According to r2SCAN+rVV10, SrGeP2S6 (P21) has a density of 2.99 g/cm³, an energy above competing phases of 32 meV/atom and a cohesive energy of 3.95 eV/atom.